Relaxed structures from a DFT study of N on O's site next to N on O's site in Sc2O3 (Ia-3)

They can include metastable forms, forms that only their symmetry keeps from distorting, and reference structures, such as a clean host or a free molecule. Many lattices were held, and may come from another functional. Learned potentials proposed many of the starting structures, and made any amorphous part.

A supercell with the defect (2 N, 46 O and 32 Sc atoms, charge +2, net moment 2 μB), relaxed in r2SCAN:
80
Lattice="0 9.8337 0 0 0 -9.8337 -9.8337 0 0" pbc="T T T"
Sc -0.065 0.071 -9.745
Sc -9.769 4.847 -9.744
Sc -2.544 7.107 -9.728
Sc -7.29 7.644 -9.728
O -6.318 1.283 -8.89
O -3.514 3.635 -8.891
O -8.394 6.161 -8.819
O -1.44 8.591 -8.822
O -3.64 0.949 -8.459
O -0.963 1.425 -8.541
O -8.87 3.492 -8.54
O -6.194 3.969 -8.46
O -1.293 5.868 -8.483
O -3.996 6.314 -8.526
O -5.838 8.437 -8.527
O -8.541 8.884 -8.484
Sc -4.917 2.459 -7.724
Sc 0.001 7.376 -7.708
Sc -7.029 0.002 -7.373
Sc -2.142 0.019 -7.35
Sc -7.691 4.898 -7.35
Sc -2.805 4.916 -7.373
Sc 0 2.458 -7.018
Sc -4.917 7.376 -6.997
O -8.548 0.939 -6.325
O -1.285 3.977 -6.326
O -6.199 5.854 -6.297
O -3.635 8.897 -6.297
O -5.858 1.39 -6.21
O -3.976 3.528 -6.209
O -8.901 6.312 -6.181
O -0.933 8.44 -6.182
O -1.388 1.298 -5.86
O -8.447 3.619 -5.861
O -3.522 6.207 -5.85
O -6.312 8.545 -5.85
Sc -4.911 0.004 -4.928
Sc -0.011 0.049 -4.941
Sc -7.364 2.127 -4.944
Sc -2.469 2.791 -4.944
Sc -9.823 4.869 -4.942
Sc -4.922 4.913 -4.927
Sc -7.337 7.009 -4.926
Sc -2.497 7.742 -4.926
O -3.53 1.291 -3.982
O -6.303 3.627 -3.982
O -1.423 6.177 -3.936
O -8.411 8.575 -3.936
O -8.874 1.426 -3.645
O -0.959 3.492 -3.646
O -8.532 5.827 -3.567
O -5.843 6.298 -3.617
O -3.99 8.454 -3.616
O -1.301 8.924 -3.567
O -6.194 0.951 -3.529
O -3.639 3.966 -3.527
Sc 0 7.375 -3.126
Sc -4.916 2.458 -2.816
Sc -2.816 0.012 -2.46
Sc -7.654 0.084 -2.532
Sc -2.18 4.834 -2.532
Sc -7.017 4.905 -2.46
Sc 0 2.459 -2.117
Sc -4.917 7.376 -2.103
O -1.298 0.967 -1.378
O -8.535 3.952 -1.377
O -3.495 5.908 -1.366
O -6.339 8.843 -1.367
O -3.988 1.401 -1.294
O -5.846 3.517 -1.295
O -8.454 1.189 -0.955
O -1.379 3.729 -0.955
N -0.421 6.901 -1.038
N -9.413 7.849 -1.038
O -6.258 6.18 -0.928
O -3.577 8.571 -0.929
Sc -4.942 0.025 -0.002
Sc -2.485 2.135 -0.008
Sc -7.349 2.782 -0.008
Sc -4.892 4.893 -0.002

A supercell with the defect (2 N, 46 O and 32 Sc atoms, charge +2, net moment 2 μB), relaxed in HSE06:
80
Lattice="0 9.8337 0 0 0 -9.8337 -9.8337 0 0" pbc="T T T"
Sc -0.067 0.07 -9.744
Sc -9.767 4.847 -9.744
Sc -2.544 7.108 -9.727
Sc -7.289 7.643 -9.727
O -6.317 1.283 -8.888
O -3.516 3.634 -8.888
O -8.394 6.161 -8.82
O -1.44 8.591 -8.82
O -3.64 0.952 -8.46
O -0.965 1.423 -8.541
O -8.868 3.494 -8.541
O -6.194 3.965 -8.46
O -1.292 5.871 -8.485
O -3.992 6.312 -8.525
O -5.842 8.439 -8.525
O -8.541 8.881 -8.485
Sc -4.917 2.459 -7.722
Sc 0 7.375 -7.707
Sc -7.03 0.003 -7.372
Sc -2.144 0.017 -7.351
Sc -7.69 4.9 -7.351
Sc -2.804 4.915 -7.372
Sc 0 2.459 -7.021
Sc -4.917 7.376 -6.997
O -8.549 0.943 -6.323
O -1.285 3.974 -6.323
O -6.199 5.857 -6.294
O -3.635 8.894 -6.295
O -5.861 1.388 -6.21
O -3.973 3.53 -6.21
O -8.899 6.31 -6.183
O -0.935 8.441 -6.183
O -1.387 1.298 -5.865
O -8.447 3.62 -5.866
O -3.523 6.207 -5.852
O -6.311 8.544 -5.853
Sc -4.911 0.005 -4.927
Sc -0.011 0.049 -4.943
Sc -7.364 2.131 -4.945
Sc -2.469 2.787 -4.946
Sc -9.822 4.868 -4.943
Sc -4.922 4.913 -4.927
Sc -7.336 7.009 -4.926
Sc -2.498 7.742 -4.926
O -3.531 1.29 -3.979
O -6.303 3.628 -3.979
O -1.422 6.176 -3.929
O -8.412 8.575 -3.929
O -8.871 1.425 -3.647
O -0.963 3.493 -3.647
O -8.533 5.831 -3.571
O -5.845 6.295 -3.615
O -3.988 8.457 -3.615
O -1.301 8.92 -3.571
O -6.193 0.957 -3.532
O -3.641 3.961 -3.532
Sc 0 7.376 -3.126
Sc -4.916 2.459 -2.814
Sc -2.817 0.011 -2.459
Sc -7.65 0.09 -2.535
Sc -2.184 4.828 -2.535
Sc -7.017 4.906 -2.459
Sc 0 2.459 -2.119
Sc -4.917 7.376 -2.103
O -1.3 0.97 -1.374
O -8.534 3.947 -1.374
O -3.489 5.91 -1.365
O -6.345 8.842 -1.365
O -3.987 1.397 -1.295
O -5.847 3.521 -1.295
O -8.458 1.189 -0.961
O -1.375 3.728 -0.961
N -0.419 6.905 -1.038
N -9.415 7.846 -1.038
O -6.251 6.182 -0.929
O -3.583 8.569 -0.929
Sc -4.942 0.024 0
Sc -2.485 2.135 -0.007
Sc -7.349 2.782 -0.007
Sc -4.892 4.893 0

A supercell with the defect (2 N, 46 O and 32 Sc atoms, charge +2, net moment 2 μB), relaxed in PBEsol:
80
Lattice="0 9.8337 0 0 0 -9.8337 -9.8337 0 0" pbc="T T T"
Sc -0.063 0.075 -9.744
Sc -9.77 4.842 -9.745
Sc -2.547 7.103 -9.725
Sc -7.286 7.649 -9.726
O -6.316 1.283 -8.888
O -3.517 3.634 -8.889
O -8.398 6.162 -8.821
O -1.436 8.59 -8.822
O -3.639 0.95 -8.463
O -0.965 1.422 -8.54
O -8.868 3.495 -8.54
O -6.194 3.967 -8.463
O -1.294 5.869 -8.483
O -3.996 6.311 -8.525
O -5.838 8.44 -8.525
O -8.54 8.882 -8.483
Sc -4.917 2.459 -7.729
Sc 0.001 7.375 -7.716
Sc -7.024 0.003 -7.372
Sc -2.136 0.016 -7.351
Sc -7.697 4.901 -7.352
Sc -2.81 4.915 -7.372
Sc 0 2.459 -7.013
Sc -4.918 7.376 -6.991
O -8.548 0.942 -6.322
O -1.286 3.975 -6.322
O -6.2 5.855 -6.295
O -3.634 8.896 -6.295
O -5.859 1.387 -6.211
O -3.975 3.531 -6.211
O -8.9 6.309 -6.185
O -0.934 8.443 -6.185
O -1.385 1.298 -5.862
O -8.449 3.619 -5.863
O -3.524 6.207 -5.851
O -6.31 8.544 -5.852
Sc -4.91 0.004 -4.929
Sc -0.011 0.047 -4.941
Sc -7.366 2.124 -4.946
Sc -2.468 2.794 -4.946
Sc -9.823 4.871 -4.942
Sc -4.924 4.914 -4.928
Sc -7.339 7.005 -4.925
Sc -2.495 7.746 -4.925
O -3.533 1.291 -3.981
O -6.301 3.627 -3.981
O -1.421 6.177 -3.932
O -8.413 8.574 -3.931
O -8.873 1.424 -3.648
O -0.961 3.494 -3.648
O -8.532 5.83 -3.569
O -5.844 6.295 -3.617
O -3.989 8.457 -3.617
O -1.302 8.921 -3.569
O -6.195 0.955 -3.533
O -3.639 3.963 -3.533
Sc 0 7.375 -3.116
Sc -4.916 2.458 -2.821
Sc -2.821 0.012 -2.461
Sc -7.654 0.087 -2.537
Sc -2.179 4.831 -2.537
Sc -7.012 4.905 -2.461
Sc -0.001 2.459 -2.114
Sc -4.917 7.376 -2.098
O -1.3 0.971 -1.374
O -8.534 3.947 -1.375
O -3.496 5.91 -1.364
O -6.338 8.841 -1.364
O -3.988 1.397 -1.296
O -5.846 3.521 -1.297
O -8.455 1.19 -0.961
O -1.378 3.727 -0.961
N -0.416 6.897 -1.023
N -9.417 7.854 -1.024
O -6.255 6.181 -0.931
O -3.579 8.57 -0.931
Sc -4.941 0.025 -0.003
Sc -2.487 2.129 -0.009
Sc -7.347 2.788 -0.009
Sc -4.892 4.892 -0.003

A supercell with the defect (2 N, 46 O and 32 Sc atoms, charge +2, net moment 2 μB), relaxed in RPBE:
80
Lattice="0 9.8337 0 0 0 -9.8337 -9.8337 0 0" pbc="T T T"
Sc -0.063 0.074 -9.746
Sc -9.771 4.844 -9.746
Sc -2.543 7.105 -9.73
Sc -7.291 7.646 -9.731
O -6.327 1.279 -8.893
O -3.506 3.639 -8.894
O -8.387 6.157 -8.823
O -1.447 8.595 -8.824
O -3.643 0.946 -8.454
O -0.962 1.436 -8.546
O -8.871 3.482 -8.546
O -6.19 3.972 -8.454
O -1.29 5.865 -8.477
O -4.001 6.32 -8.531
O -5.833 8.431 -8.531
O -8.544 8.886 -8.477
Sc -4.917 2.459 -7.725
Sc 0.001 7.375 -7.709
Sc -7.029 0.001 -7.373
Sc -2.143 0.02 -7.351
Sc -7.69 4.897 -7.351
Sc -2.805 4.917 -7.373
Sc 0 2.459 -7.017
Sc -4.917 7.376 -6.996
O -8.553 0.935 -6.333
O -1.281 3.983 -6.333
O -6.195 5.851 -6.305
O -3.639 8.9 -6.305
O -5.855 1.396 -6.207
O -3.98 3.521 -6.207
O -8.905 6.32 -6.176
O -0.929 8.432 -6.177
O -1.395 1.296 -5.857
O -8.439 3.621 -5.858
O -3.511 6.203 -5.847
O -6.322 8.548 -5.848
Sc -4.912 0.004 -4.928
Sc -0.011 0.047 -4.94
Sc -7.365 2.125 -4.943
Sc -2.469 2.793 -4.944
Sc -9.822 4.87 -4.94
Sc -4.922 4.914 -4.927
Sc -7.338 7.008 -4.924
Sc -2.496 7.743 -4.925
O -3.523 1.288 -3.986
O -6.311 3.629 -3.987
O -1.43 6.177 -3.935
O -8.403 8.574 -3.934
O -8.878 1.431 -3.648
O -0.955 3.487 -3.649
O -8.536 5.821 -3.556
O -5.838 6.304 -3.62
O -3.995 8.447 -3.62
O -1.297 8.93 -3.555
O -6.191 0.946 -3.519
O -3.642 3.972 -3.519
Sc 0 7.375 -3.12
Sc -4.916 2.458 -2.818
Sc -2.816 0.012 -2.46
Sc -7.657 0.08 -2.529
Sc -2.176 4.839 -2.529
Sc -7.017 4.904 -2.46
Sc -0.001 2.459 -2.119
Sc -4.917 7.376 -2.102
O -1.294 0.965 -1.386
O -8.54 3.953 -1.386
O -3.496 5.911 -1.373
O -6.337 8.84 -1.374
O -3.992 1.408 -1.293
O -5.842 3.51 -1.293
O -8.446 1.184 -0.952
O -1.388 3.734 -0.952
N -0.421 6.897 -1.032
N -9.413 7.854 -1.032
O -6.267 6.176 -0.928
O -3.567 8.576 -0.928
Sc -4.943 0.025 -0.005
Sc -2.485 2.136 -0.011
Sc -7.349 2.781 -0.012
Sc -4.891 4.892 -0.005
